First-principles data

Task: estimate the CHGNet 0.3.0 (machine-learned potential) result for MoZn3 in P63/mmc.
Answer: mean atomic volume 14.6 A^3/atom